CoMnNb [No. 74] by r²SCAN → N(EF) 0.99 per eV per atom